We ran r²SCAN on an O atom (bonded to 1 In, 1 Ga and 2 Zn; 3.33 Å from the defect) at an O vacancy (charge 0; the missing O was bonded to 2 Ga and 1 Zn; nearest metals Ga at 1.5 Å, Ga at 1.5 Å, Zn at 2.0 Å, Ga at 2.9 Å and Zn at 3.5 Å) in amorphous In-Ga-Zn oxide (In:Ga:Zn = 1:3:2) (remark: such values missed their lab check; a learned potential made the glass) and found that its ¹⁷O quadrupolar coupling constant C_Q is 3.30 MHz and its η$_{Q}$ is 0.69. We ran ωB97M-V//r²SCAN+rVV10 on the reaction H(g) + CH3* → CH4(g) (abstraction by a radical) at a surface C atom on otherwise H-terminated diamond (110) surface (H on an adjacent C, 1.07 nm² surface cell) (remark: not checked against measurements) and found that its adsorption energy of the reactant before it reacts (negative values mean binding) is 0.04 eV, its E(separated products) − E(separated reactants) is -1.68 eV, its energy of the adsorbed products relative to the separated reactants, before desorption is -1.85 eV and its desorption energy of the gas-phase product is 0.17 eV. When an O atom (bonded to 1 In and 2 Zn at 1.82 to 2.14 Å) in amorphous In-Ga-Zn oxide (In:Ga:Zn = 1:1:2) (defect-free, quenched sample 8) is calculated with r²SCAN (remark: such values missed their lab check; a learned potential made the glass), the ¹⁷O quadrupolar coupling constant C_Q is 3.82 MHz and the η$_{Q}$ is 0.34. We ran r²SCAN-D4/SMD//B3LYP-D4 on the aqueous cleavage of the Zn-O bond of Zn(OH)(H2O)2-OIn(OH)2(H2O) (a cluster model of an oxide of In, Ga, Zn or Sn, such as IGZO or ITO) by HF with H3O⁺ (microsolvated by 3 additional H2O, c(preassociated etchant) = 1 mol/L, entering ligand first adds to the metal center) (remark: this method missed its lab check; the metal has fewer neighbors than in many solids, so may react far more easily than its film; the metal may hold too few waters; ωB97M-V's barriers on metals are below measured ones; forms with a further bridge, which can be much lower, were left out) and found that its maximum Gibbs energy rise from the reactants or any minimum to a later transition state at 25 °C is 29.7 kJ mol⁻¹ and its log10 of the Eyring rate constant per bond (s⁻¹) at 25 °C and 1 M preassociated etchant is 7.6. When a Pd-for-In substitution in cubic In$_{2}$O$_{3}$ (charge 0, spin 1/2, on the In site with 6 O at a mean 2.18 Å, about Ci symmetry, nucleus: Pd with 6 O at 2.06 to 2.27 Å, part of the defect and with the most spin) is calculated with DD-PBE0 on HSE06 geometries (remark: transition-metal guests' couplings missed their lab check; the orbital term is left out, and may be large), the axial term (A∥ − a)/2 of the hyperfine interaction with the palladium-105 nucleus is -36.3 MHz. We ran rev-vdW-DF2 on substitutional Rh at a site 3.0 Å below the Ru(10$\bar{1}$0) surface and found that its Rh z-coordinate relative to the top atoms of the clean slab (positive towards vacuum) is -3.01 Å, its Rh off-centering distance is 0.01 Å, its shortest Rh–Ru distance is 2.66 Å, its QTAIM charge of Rh is -0.18 e and its largest atomic displacement in the host lattice is 0.01 Å. When Ti substituting for Co at the coincidence interface of Si-terminated CoSi$_{2}$(111) with Si-terminated 3C-SiC(111) (Γ = 1/1.10 atoms/nm², 9:13 interface supercell, twisted by 13.9°, SiC lattice strained 1.5% and 1.5%) is calculated with r²SCAN (remark: not checked against measurements; an idealized interface, with no sites tried inside the SiC; may depend strongly on the coverage; includes a transfer of charge that parted faces wouldn't have), the free-surface segregation energy from its most stable form, off the lattice sites beside an empty Co site, in bulk CoSi2 (negative if bound) (solute on the SiC fracture surface) is 0.07 eV. When the etch step Cl2(g) → Cl (on the site's neighbour Si) + Cl (on the site's own Si), with the surface's Si-Si parted (the first reaction of Cl2 near the Si-Si back bond of (*O)(*Si)(*SiCl)SiCl; O inserted in one of its back bonds) on Si(100)-(2×1), with one Cl on each dimer atom (1.18 nm² cell) is calculated with transition-state theory on r²SCAN+rVV10 (remark: this method missed its lab check on barriers; another bond may react more easily), the log10 of the reaction rate per free site in s⁻¹ from the gas phase at 1 Torr and 25 °C is -4.4, the log10 of the reaction rate per free site in s⁻¹ from the gas phase at 1 Torr and 250 °C is -1.4, the log10 of the reaction rate per free site in s⁻¹ from the gas phase at 1 Torr and 600 °C is 0.3, the base-10 logarithm of the first-order rate constant in s⁻¹ for reaction of the adsorbed reactant at 25 °C is 2.2 and the base-10 logarithm of the first-order rate constant in s⁻¹ for reaction of the adsorbed reactant at 250 °C is 6.3. When the aqueous cleavage of the Si-N bond of Si(OSiH3)2(NH2)-NHSiH3 (a cluster model of silicon oxynitride) by water (helped by NH3) (3 further explicit waters, etchant at 1 mol/L, associative path) is calculated with ωB97M-V/SMD//B3LYP-D4 (remark: this method missed its lab check; the change with temperature is unreliable; probably overstates the barrier, as another protonated group would leave first; ωB97M-V's Si-N barriers are far below those from measured etch rates), the maximum Gibbs energy rise from the reactants or any minimum to a later transition state at 80 °C is 61.9 kJ mol⁻¹ and the common logarithm of the transition-state theory (TST) rate per bond per second in 1 molar etchant at 80 °C is 3.7. When adsorbed HfH(NH)Cl on Hf/N-terminated HfN(100) is calculated with rev-vdW-DF2, the length of the Hf–H bond in the adsorbed state is 1.96 Å, the length of the Hf–N bond in the adsorbed state is 1.96 Å and the length of the N–H bond in the adsorbed state is 1.02 Å. When GeH4 adsorbed on hydroxylated wurtzite ZnO(10-10), with 3.0 terminal OH, 3.0 bridging OH and 3.0 H2O per nm² (coverage 0.75 per nm², intact) is calculated with HSE06-D3//r²SCAN+rVV10 (remark: not checked against measurements), the E$_{ads}$ (negative for stable adsorption) is -0.34 eV. We ran TASK on r²SCAN+rVV10 geometries on a ferroelectric Pca2_1 Hf$_{0.5}$Zr$_{0.5}$O$_{2}$(001) film sandwiched between Ti-terminated TiN(111) electrodes under short-circuit conditions (8 cation planes thick, ordered alloy, rock-salt TiN strained to fit the film, abrupt single-domain model, polarization counted from cubic fluorite, with Sc in place of all the outermost cations and 1/2 O removed for each outermost cation at its top interface, polarized away from the top interface) (remark: not checked against measurements; the film became distorted at an interface) and found that its electric field in the film perpendicular to the interfaces (positive in the polarisation direction) is -9.5 MV/cm.